Relaxed structures from a DFT study of randomly placed Ge atoms on Al sites in CuAl2 (I4/mcm); 2.9 per 100 lattice sites, or 4% of the Al sites

They can include metastable forms, forms that only their symmetry keeps from distorting, and reference structures, such as a clean host or a free molecule. Many lattices were held, and may come from another functional. Learned potentials proposed many of the starting structures, and made any amorphous part.

A periodic cell (134 Al, 70 Cu and 6 Ge atoms), relaxed in PBEsol with the lattice free:
210
Lattice="-12.0059 -6.0016 4.8059 -6.0213 12.0216 -4.8287 -3.0155 -9.0166 -12.0671" pbc="T T T"
Cu -9.016 3.02 -15.686
Al -8.055 -0.943 -14.491
Al -9.976 0.977 -14.496
Cu -9.032 -3.01 -13.298
Cu -12.049 0.006 -13.286
Cu -9 3.011 -13.275
Al -3.979 -6.967 -12.079
Al -8.058 -5.052 -12.053
Al -14.056 -5.035 -12.081
Al -17.076 -3.966 -12.124
Al -11.089 -3.961 -12.056
Al -5.076 -3.959 -12.068
Al -19.015 -2.044 -12.124
Al -6.993 -2.035 -12.088
Al -16 -0.956 -12.068
Al -9.988 -0.955 -12.096
Al -14.085 0.958 -12.075
Al -8.064 0.954 -12.077
Al -11.045 2.025 -12.083
Al -9.984 5.038 -12.063
Al -13.013 -2.038 -12.045
Al -6.999 3.968 -12.025
Cu -9.018 -9.023 -10.859
Cu -18.017 -5.98 -10.881
Cu -12.026 -6.014 -10.864
Cu -6.004 -6.014 -10.864
Cu -15.044 -3.006 -10.87
Cu -9.038 -2.992 -10.888
Cu -12.02 0.004 -10.874
Cu -6.026 -0.007 -10.864
Cu -9.032 2.986 -10.859
Al -10.004 -11.038 -9.655
Al -12.979 -9.97 -9.662
Al -6.955 -9.958 -9.661
Al -17.051 -8.026 -9.674
Al -5.043 -8.048 -9.652
Al -14.046 -6.99 -9.664
Al -8.047 -6.969 -9.692
Al -15.948 -5.09 -9.671
Al -9.98 -5.04 -9.696
Al -12.985 -3.954 -9.665
Al -6.999 -3.967 -9.692
Al -18.962 -3.928 -9.678
Ge -17.123 -2.084 -9.66
Al -11.063 -2.039 -9.669
Al -5.064 -2.045 -9.682
Al -8.063 -0.976 -9.658
Al -14.067 -0.932 -9.663
Al -9.974 0.945 -9.658
Al -15.984 0.986 -9.683
Al -12.975 2.06 -9.672
Al -11.068 3.971 -9.657
Al -11.064 -8.059 -9.643
Al -4.005 -5.036 -9.634
Al -6.976 2.036 -9.65
Al -8.092 5.044 -9.65
Cu -12.031 -12.029 -8.459
Cu -15.031 -9.023 -8.462
Cu -9 -9.016 -8.452
Cu -18.02 -5.98 -8.471
Cu -12.027 -6 -8.456
Cu -15.029 -3.006 -8.463
Cu -9.014 -3.027 -8.458
Cu -18.039 0.003 -8.467
Cu -12.017 0.012 -8.461
Cu -6.016 -0.024 -8.45
Cu -15.022 3.018 -8.467
Cu -9.026 2.995 -8.452
Cu -6.04 -6.016 -8.444
Cu -6.022 6.012 -8.449
Al -14.073 -11.064 -7.254
Al -15.981 -6.965 -7.261
Ge -9.949 -6.937 -7.26
Al -14.071 -5.051 -7.252
Al -11.095 -3.916 -7.254
Al -13.002 -2.02 -7.264
Al -9.974 -0.966 -7.253
Al -15.982 -0.947 -7.268
Al -14.065 0.969 -7.261
Al -17.061 2.047 -7.297
Al -5.064 2.041 -7.252
Al -6.978 3.959 -7.256
Al -8.069 6.971 -7.252
Al -11.07 -9.991 -7.241
Al -12.998 -8.071 -7.248
Al -6.923 -8.09 -7.247
Al -8.12 -5.097 -7.247
Al -2.036 -5.063 -7.225
Al -17.077 -3.962 -7.225
Ge -5.103 -3.927 -7.235
Al -6.955 -2.083 -7.244
Al -3.938 -0.921 -7.246
Al -8.068 0.939 -7.248
Al -11.07 2.056 -7.247
Al -12.986 3.963 -7.243
Al -9.977 5.053 -7.248
Cu -15.028 -2.998 -6.053
Cu -18.014 0.003 -6.05
Cu -15.047 3.006 -6.055
Cu -12.03 -12.026 -6.044
Cu -15.031 -9.023 -6.047
Cu -9.002 -9 -6.047
Cu -12.019 -5.999 -6.049
Cu -6.043 -6.018 -6.039
Cu -9.008 -3.021 -6.045
Cu -3.019 -2.994 -6.033
Cu -12.015 0.01 -6.048
Cu -6.008 -0.031 -6.044
Cu -9.023 2.998 -6.046
Cu -12.029 6.015 -6.045
Cu -6.023 6.013 -6.041
Cu -9.024 9.014 -6.043
Al -11.059 -8.052 -4.855
Al -14.069 -6.96 -4.857
Al -12.971 -3.946 -4.857
Al -17.073 -2.041 -4.851
Al -6.974 2.028 -4.874
Ge -18.952 2.093 -4.86
Al -17.103 3.941 -4.851
Al -5.051 3.967 -4.871
Al -8.067 5.044 -4.871
Al -9.995 6.975 -4.867
Al -14.106 -12.935 -4.84
Al -12.976 -9.972 -4.837
Al -8.05 -6.957 -4.799
Al -15.977 -5.052 -4.845
Al -3.999 -5.053 -4.847
Al -9.981 -5.029 -4.801
Al -6.992 -3.964 -4.797
Al -11.053 -2.036 -4.839
Al -5.056 -2.031 -4.787
Al -14.045 -0.962 -4.845
Al -8.052 -0.97 -4.84
Al -2.092 -0.914 -4.828
Al -15.945 0.937 -4.848
Al -9.967 0.963 -4.832
Al -4 0.989 -4.828
Al -12.974 2.064 -4.847
Al -11.051 3.978 -4.826
Al -14.074 5.057 -4.838
Al -6.978 8.059 -4.829
Cu -15.017 -9.007 -3.638
Cu -12.018 -6.003 -3.646
Cu -6.009 -6.007 -3.619
Cu -15.022 -2.993 -3.647
Cu -9.02 -2.993 -3.613
Cu -3.004 -3.003 -3.624
Cu -12.014 0.015 -3.635
Cu -6.021 0.02 -3.615
Cu -15.037 3.006 -3.647
Cu -9.007 3.021 -3.625
Cu -3.028 3.019 -3.626
Cu -12.021 6.026 -3.629
Cu -6.018 6.007 -3.635
Cu -9.026 9.024 -3.634
Al -12.978 -8.046 -2.467
Al -9.977 -6.967 -2.433
Al -8.064 -5.051 -2.408
Al -14.039 -5.022 -2.442
Al -11.068 -3.959 -2.412
Al -5.053 -3.953 -2.429
Al -12.973 -2.036 -2.432
Al -6.969 -2.038 -2.412
Al -0.964 -2.04 -2.386
Al -9.983 -0.961 -2.419
Al -15.972 -0.939 -2.443
Al -3.96 -0.948 -2.41
Al -8.081 0.936 -2.414
Al -14.058 0.969 -2.431
Al -2.054 0.964 -2.419
Al -17.057 2.055 -2.403
Al -11.055 2.064 -2.426
Al -5.066 2.06 -2.414
Ge -6.903 3.891 -2.426
Al -12.978 3.967 -2.441
Al -15.995 5.051 -2.441
Al -9.97 5.093 -2.419
Al -3.931 5.092 -2.426
Al -14.072 6.968 -2.421
Ge -8.116 6.957 -2.427
Al -11.107 8.097 -2.425
Cu -12.019 -6.027 -1.229
Cu -15.013 -2.991 -1.24
Cu -9.015 -3.002 -1.203
Cu -12.014 0.009 -1.221
Cu -6.014 0.017 -1.207
Cu -15.014 3.008 -1.229
Cu -9.004 3.02 -1.216
Cu -3.024 3.015 -1.214
Cu -12.014 6.026 -1.218
Al -9.976 -5.056 -0.013
Al -12.979 -3.958 -0.021
Al -6.963 -3.954 -0.008
Al -11.066 -2.049 -0.005
Al -5.048 -2.039 -0.009
Al -8.058 -0.952 -0.003
Al -2.041 -0.954 0.008
Al -14.064 -0.942 -0.026
Al -15.981 0.974 -0.016
Al -9.963 0.966 -0.019
Al -3.96 0.961 -0.007
Al -6.969 2.036 0.035
Al -12.956 2.066 -0.023
Al -17.059 3.979 -0.015
Cu -12.022 -6.023 1.178
Cu -9.012 -3.003 1.203
Cu -12.01 0.002 1.189
Al -11.07 -3.959 2.386
Al -12.978 -2.04 2.391
Cu -12.016 -6.004 3.598

A periodic cell (134 Al, 70 Cu and 6 Ge atoms), relaxed in PBEsol with the lattice free:
210
Lattice="-2.9402 -3.0656 -12.1495 -2.98 -14.9853 2.355 -14.9325 3.0264 2.4968" pbc="T T T"
Cu -5.931 -6.071 -10.933
Cu -8.926 -3.055 -10.905
Cu -2.961 -3.06 -10.935
Al -6.889 -16.022 -9.793
Al -7.946 -13.031 -9.765
Al -6.888 -10.011 -9.763
Al -9.831 -11.114 -9.739
Al -10.969 -8.103 -9.728
Al -4.983 -8.099 -9.734
Al -7.979 -7.003 -9.743
Al -9.875 -5.087 -9.7
Al -3.9 -5.104 -9.72
Al -12.861 -4.011 -9.693
Al -6.888 -4.013 -9.701
Al -10.964 -2.093 -9.668
Al -4.983 -2.089 -9.704
Al -13.962 -1.013 -9.672
Cu -8.906 -15.046 -8.551
Cu -5.935 -12.063 -8.554
Cu -11.924 -12.024 -8.523
Cu -14.877 -9.051 -8.496
Cu -8.942 -9.039 -8.542
Cu -11.91 -6.052 -8.493
Cu -17.878 -6.038 -8.47
Cu -5.938 -6.047 -8.507
Cu -2.947 -3.061 -8.515
Cu -14.892 -3.044 -8.462
Cu -8.921 -3.039 -8.479
Al -9.881 -12.984 -7.354
Al -7.958 -11.054 -7.354
Al -4.991 -10.01 -7.365
Al -10.944 -15.997 -7.333
Al -18.852 -14.069 -7.294
Al -12.831 -14.081 -7.312
Al -6.886 -14.078 -7.323
Ge -15.803 -12.944 -7.308
Al -19.909 -11.077 -7.284
Al -13.955 -11.091 -7.293
Al -10.931 -9.995 -7.266
Al -16.94 -9.95 -7.291
Al -18.842 -8.06 -7.269
Al -6.913 -8.078 -7.349
Al -15.844 -6.995 -7.267
Al -9.887 -7.008 -7.299
Al -3.913 -7.009 -7.301
Al -13.94 -5.074 -7.259
Al -7.98 -5.081 -7.282
Al -16.93 -3.989 -7.254
Al -10.963 -3.989 -7.277
Al -4.987 -4.002 -7.296
Al -6.886 -2.076 -7.267
Al -9.895 -1.003 -7.258
Al -12.858 -8.064 -7.246
Al -12.867 -2.068 -7.249
Al -15.849 -0.987 -7.248
Cu -14.892 -15.015 -6.101
Cu -8.927 -15.025 -6.128
Cu -17.874 -12.013 -6.078
Cu -11.906 -12.024 -6.095
Cu -5.935 -12.013 -6.117
Cu -14.893 -9.04 -6.07
Cu -8.899 -9.035 -6.088
Cu -11.907 -6.021 -6.057
Cu -5.947 -6.032 -6.084
Cu -8.92 -3.026 -6.057
Cu -2.955 -3.038 -6.091
Cu -17.881 -6.02 -6.044
Cu -14.902 -3.027 -6.039
Cu -11.919 -0.022 -6.027
Al -6.878 -15.995 -4.939
Al -16.924 -14.051 -4.884
Al -10.995 -14.076 -4.901
Al -4.964 -14.069 -4.922
Al -19.911 -12.973 -4.865
Ge -8.019 -12.932 -4.919
Al -9.857 -11.078 -4.874
Al -3.889 -11.11 -4.904
Al -12.862 -9.976 -4.87
Al -6.848 -9.927 -4.894
Al -10.949 -8.056 -4.857
Ge -5.014 -8.089 -4.884
Al -8.017 -6.952 -4.875
Al -3.899 -5.049 -4.869
Al -6.88 -3.965 -4.863
Al -4.971 -2.033 -4.851
Al -13.926 -12.973 -4.844
Al -15.842 -11.045 -4.824
Al -18.837 -9.976 -4.849
Al -16.924 -8.058 -4.839
Al -13.952 -6.971 -4.844
Al -15.861 -5.057 -4.823
Al -9.897 -5.038 -4.846
Al -12.861 -3.971 -4.839
Al -16.934 -2.064 -4.809
Al -10.961 -2.054 -4.832
Al -13.95 -0.979 -4.82
Al -7.978 -0.968 -4.839
Al -15.852 0.938 -4.803
Cu -8.939 -15.008 -3.707
Cu -17.877 -12.018 -3.651
Cu -11.901 -12.005 -3.665
Cu -5.944 -11.997 -3.688
Cu -8.911 -9.009 -3.667
Cu -2.967 -9.035 -3.685
Cu -5.956 -6.012 -3.666
Cu -2.952 -3.002 -3.655
Cu -14.891 -8.999 -3.633
Cu -17.892 -6.023 -3.616
Cu -11.919 -6.01 -3.632
Cu -14.893 -3.011 -3.614
Cu -8.922 -3.007 -3.636
Cu -11.926 -0.004 -3.603
Al -4.996 -15.977 -2.546
Al -6.916 -14.041 -2.534
Al -15.846 -12.953 -2.45
Al -9.913 -12.966 -2.464
Al -3.937 -12.992 -2.473
Al -7.97 -11.011 -2.458
Al -10.948 -9.973 -2.453
Al -3.918 -6.969 -2.48
Al -2.016 -5.054 -2.456
Al -12.869 -14.038 -2.446
Al -13.932 -11.034 -2.433
Al -16.919 -9.974 -2.426
Al -5 -9.992 -2.431
Al -12.862 -8.051 -2.424
Al -6.912 -8.047 -2.422
Al -15.859 -6.957 -2.414
Al -9.887 -6.971 -2.431
Al -13.947 -5.044 -2.407
Al -7.983 -5.042 -2.437
Al -16.924 -3.957 -2.401
Al -10.971 -3.955 -2.426
Al -4.998 -3.964 -2.45
Al -12.873 -2.043 -2.395
Al -6.895 -2.04 -2.415
Al -15.859 -0.966 -2.391
Al -9.911 -0.976 -2.404
Al -3.897 -0.964 -2.417
Al -13.958 0.955 -2.376
Cu -8.921 -14.988 -1.267
Cu -2.97 -9.003 -1.262
Cu -17.881 -11.999 -1.22
Cu -11.915 -11.992 -1.223
Cu -5.969 -12.022 -1.249
Cu -14.907 -8.991 -1.206
Cu -8.945 -9.005 -1.22
Cu -11.92 -6.001 -1.209
Cu -5.946 -5.995 -1.245
Cu -14.907 -2.998 -1.182
Cu -8.935 -2.986 -1.208
Cu -2.973 -3.004 -1.223
Cu -11.931 0.008 -1.173
Cu -5.95 0.01 -1.194
Ge -5.029 -14.095 -0.055
Al -11.008 -14.054 -0.026
Al -13.964 -12.942 -0.026
Ge -8.069 -12.881 -0.039
Al -15.867 -11.029 0.003
Al -9.899 -11.032 -0.019
Al -3.922 -11.036 -0.04
Al -12.875 -9.943 0.001
Al -6.881 -9.917 -0.019
Al -16.956 -8.04 0.021
Al -10.968 -8.023 0.008
Al -4.983 -8.012 -0.042
Al -2.033 -6.956 -0.039
Al -13.964 -6.941 -0.003
Al -7.988 -6.945 -0.047
Al -15.874 -5.031 0.027
Al -9.899 -5.013 -0.027
Al -3.936 -5.038 -0.01
Al -6.916 -3.952 -0.008
Al -0.957 -3.971 -0.015
Al -12.878 -3.944 0.017
Al -10.976 -2.025 0.023
Al -5 -2.019 0.004
Al -13.951 -0.969 0.035
Al -2.04 -0.979 0.03
Al -8.001 -0.949 0.016
Al -15.85 0.929 0.065
Al -9.915 0.966 0.055
Cu -17.9 -11.993 1.208
Cu -11.932 -11.995 1.197
Cu -5.982 -11.994 1.173
Cu -14.918 -8.986 1.215
Cu -8.929 -8.995 1.195
Cu -2.975 -8.997 1.168
Cu -11.931 -5.968 1.217
Cu -5.988 -5.991 1.187
Cu -14.923 -2.993 1.248
Cu -8.954 -2.999 1.228
Cu -11.951 0.014 1.256
Al -6.929 -14.026 2.421
Al -15.871 -12.931 2.413
Al -9.922 -12.941 2.429
Al -13.967 -11.012 2.428
Al -8.005 -11.006 2.429
Al -10.98 -9.959 2.378
Al -16.939 -9.932 2.426
Al -12.91 -8.006 2.399
Al -15.873 -6.927 2.434
Ge -9.87 -6.894 2.419
Al -13.963 -5.014 2.449
Al -11.018 -3.904 2.443
Al -12.916 -2.006 2.468
Al -13.985 0.978 2.485
Cu -17.916 -11.986 3.637
Cu -11.95 -11.976 3.632
Cu -14.931 -8.964 3.647

A periodic cell (134 Al, 70 Cu and 6 Ge atoms), relaxed in PBEsol with the lattice free:
210
Lattice="12.0571 -6.0171 -0.0052 -2.9798 -8.9463 12.0918 -2.974 -8.9556 -12.0975" pbc="T T T"
Cu -2.964 -8.951 -10.88
Al 7.017 -13.994 -9.665
Al -0.882 -9.879 -9.677
Al 4.018 -12.906 -9.643
Al 2.082 -10.988 -9.645
Cu 3.041 -14.936 -8.478
Cu 6.061 -11.963 -8.455
Cu 0.029 -11.946 -8.477
Cu -2.973 -8.956 -8.468
Cu 3.05 -8.964 -8.462
Al 7.031 -15.918 -7.285
Al -0.937 -13.968 -7.263
Al 5.105 -14.01 -7.257
Al 2.087 -12.9 -7.273
Al 8.105 -12.938 -7.257
Al -0.934 -8.01 -7.254
Al -1.967 -10.972 -7.229
Al 4.016 -11.005 -7.248
Al 0.998 -9.909 -7.249
Al 7.009 -9.935 -7.249
Cu 6.086 -17.947 -6.076
Cu 9.068 -14.976 -6.055
Cu 3.05 -14.947 -6.063
Cu 0.028 -5.977 -6.051
Cu 0.056 -11.951 -6.047
Cu 6.065 -11.98 -6.04
Cu 3.044 -8.971 -6.044
Al 2.119 -16.994 -4.861
Al 8.129 -17.02 -4.86
Al 5.1 -15.928 -4.856
Al 7.076 -19.98 -4.844
Al -0.887 -15.85 -4.849
Al 1.025 -13.974 -4.844
Al 7.019 -14.023 -4.836
Al -1.996 -12.909 -4.833
Al 4.008 -12.914 -4.848
Al 2.091 -11.009 -4.835
Al 8.108 -11.035 -4.833
Al -0.921 -9.906 -4.832
Al 5.095 -9.936 -4.831
Al 0.993 -8.018 -4.843
Al 7.012 -8.043 -4.831
Al -2.024 -6.922 -4.85
Al 3.999 -6.942 -4.838
Al -0.953 -3.947 -4.837
Cu 6.08 -17.98 -3.649
Cu -2.945 -14.951 -3.62
Cu 3.054 -14.961 -3.646
Cu 9.075 -14.971 -3.641
Cu 0.043 -11.955 -3.629
Cu 6.062 -11.979 -3.626
Cu 3.045 -8.972 -3.627
Cu 9.068 -9 -3.624
Cu 0.027 -5.98 -3.638
Al 7.027 -15.939 -2.474
Al 5.09 -14.013 -2.461
Al 5.149 -20.002 -2.421
Al 2.118 -18.898 -2.429
Al -1.951 -16.957 -2.391
Al 4.039 -16.989 -2.426
Al 1.022 -15.897 -2.422
Ge -5.041 -15.832 -2.406
Al -0.907 -13.992 -2.413
Al -3.897 -12.858 -2.423
Al 2.09 -12.917 -2.424
Al 8.107 -12.936 -2.417
Al -1.991 -10.98 -2.423
Al 4.009 -11.019 -2.419
Al 10.026 -11.043 -2.429
Al 0.988 -9.916 -2.424
Al 7.016 -9.94 -2.414
Al 11.115 -8.055 -2.411
Al -0.94 -8.013 -2.428
Al 5.091 -8.034 -2.413
Al 8.08 -6.968 -2.424
Al 2.085 -6.928 -2.424
Al 4.009 -5.034 -2.414
Al 0.99 -3.946 -2.429
Cu 3.086 -20.935 -1.219
Cu 0.079 -17.95 -1.219
Cu 6.088 -17.95 -1.222
Cu 3.075 -14.951 -1.216
Cu 9.071 -14.98 -1.225
Cu -2.96 -14.918 -1.203
Cu 0.04 -11.956 -1.21
Cu 6.056 -11.978 -1.211
Cu 3.036 -8.981 -1.213
Cu 9.066 -8.985 -1.21
Cu 0.029 -5.984 -1.23
Cu 6.051 -5.993 -1.211
Cu 3.047 -2.999 -1.22
Al -0.934 -3.938 -0.051
Al 5.108 -21.881 0.031
Al 1.019 -19.986 -0.008
Al 7.046 -19.968 0.031
Al 4.037 -18.891 -0.012
Al -1.999 -18.827 -0.024
Al 2.113 -16.986 -0.007
Al 8.144 -17.042 -0.009
Al -3.922 -16.942 -0.003
Al -0.902 -15.889 0
Al 5.132 -15.892 -0.012
Ge 6.984 -14.058 -0.015
Al 1.017 -13.993 0
Al -1.992 -12.906 0.002
Al 3.974 -12.886 -0.006
Al 2.065 -10.993 0
Al 8.115 -11.013 -0.003
Al -0.93 -9.909 -0.006
Al 5.097 -9.925 -0.008
Al 0.988 -8.011 -0.003
Al 7.014 -8.024 0
Al 3.981 -6.95 -0.01
Al 10.028 -6.971 0.016
Al -2.006 -6.919 -0.021
Al 8.118 -5.078 0.01
Al 2.049 -5.029 -0.011
Ge 5.114 -3.911 -0.002
Al 0.996 -2.032 -0.027
Cu 3.053 -20.914 1.207
Cu 0.063 -17.937 1.2
Cu 6.077 -17.925 1.207
Cu -2.96 -14.929 1.214
Cu 3.078 -14.945 1.202
Cu 6.046 -11.963 1.201
Cu 0.036 -11.948 1.212
Cu -2.98 -8.973 1.192
Cu 3.037 -8.974 1.206
Cu 9.061 -8.993 1.208
Cu 0.022 -5.958 1.194
Cu 6.032 -5.988 1.202
Cu 3.01 -2.978 1.201
Al 5.112 -19.966 2.415
Al 2.109 -18.878 2.413
Al 4.037 -16.976 2.414
Al -1.959 -16.941 2.423
Al -5.016 -15.855 2.418
Al 1.017 -15.886 2.406
Al 7.03 -15.929 2.443
Al -0.911 -13.982 2.423
Al 5.09 -14.004 2.445
Al 8.077 -12.97 2.356
Al -3.93 -12.882 2.429
Al 2.092 -12.906 2.413
Al 10.005 -11.075 2.363
Al -2.017 -10.991 2.414
Al 4.009 -11.005 2.414
Al 0.975 -9.898 2.414
Al 7.007 -9.929 2.415
Ge 11.151 -8.089 2.406
Al -0.955 -7.985 2.407
Al 5.076 -8.022 2.415
Al 2.065 -6.916 2.401
Al 8.064 -6.943 2.417
Al 3.983 -5.021 2.4
Al 0.957 -3.913 2.402
Cu 6.078 -17.957 3.634
Cu -2.964 -14.923 3.627
Cu 3.05 -14.942 3.629
Cu 9.064 -14.95 3.614
Cu 6.062 -11.973 3.615
Cu 0.046 -11.941 3.627
Cu 3.026 -8.961 3.619
Cu 9.062 -9.002 3.612
Cu -0.011 -5.938 3.615
Al 7.045 -19.99 4.838
Al 2.109 -16.977 4.836
Al 8.123 -16.997 4.843
Al -0.899 -15.873 4.838
Al 5.093 -15.927 4.839
Al 7.006 -14.052 4.827
Al 1.019 -13.974 4.841
Al -2.007 -12.881 4.833
Al 4.005 -12.9 4.839
Ge 8.147 -11.069 4.821
Al 2.082 -10.996 4.841
Al -0.944 -9.9 4.796
Al 5.069 -9.918 4.823
Al 0.982 -7.982 4.792
Al 6.996 -8.013 4.82
Al -2.044 -6.897 4.839
Al 3.967 -6.919 4.827
Al -0.903 -3.917 4.87
Cu 3.068 -14.949 6.047
Cu 6.067 -11.979 6.022
Cu 0.04 -11.938 6.043
Cu 3.029 -8.956 6.037
Cu -2.958 -8.941 6.046
Cu 6.08 -17.948 6.051
Cu 0.006 -5.996 6.051
Al -0.905 -13.982 7.243
Al 5.121 -14.011 7.24
Al 8.101 -12.955 7.244
Al 2.118 -12.913 7.25
Al 4.055 -11.005 7.242
Ge 0.957 -9.865 7.245
Al 7.023 -9.946 7.227
Al 7.047 -15.915 7.253
Al -2.03 -11.004 7.256
Al -0.914 -8.028 7.265
Cu 3.056 -8.958 8.448
Cu 3.066 -14.95 8.465
Cu 0.052 -11.957 8.455
Cu 6.099 -11.975 8.452
Cu -2.957 -8.959 8.473
Al 4.04 -12.909 9.624
Al 2.098 -10.989 9.616
Al 7.004 -14.033 9.671
Al -0.917 -9.919 9.694
Cu 9.069 -14.961 10.888
